Computed values

We ran LAK on r2SCAN geometries on a Ga atom (bonded to 5 O; 3.88 Å from the defect) at interstitial H (charge -1; as H on metal; nearest metals In at 2.1 Å, In at 2.1 Å, Zn at 2.7 Å, Ga at 2.7 Å and In at 2.7 Å) in amorphous InGaZnO4 (remark: such values missed their lab check; a learned potential made the glass; usually not the lowest form at this charge; the sign means little, as η is near 1) and found that its ⁷¹Ga QCC (C_Q) is -20.2 MHz.